DFT results

When an O atom (bonded to 1 In, 1 Ga and 2 Zn; 2.87 Å from the defect) at an O vacancy holding one H (charge +1; as H on metal; the missing O was bonded to 2 In and 1 Ga; nearest metals Ga at 2.0 Å, In at 2.1 Å, In at 2.7 Å, Ga at 3.0 Å and Zn at 3.3 Å) in amorphous InGaZnO4 of low density (5.53 g/cm³) is calculated with LAK on r2SCAN geometries (remark: such values missed their lab check; a learned potential made the glass; the sign means little, as η is near 1), the ¹⁷O QCC (C_Q) is 2.91 MHz.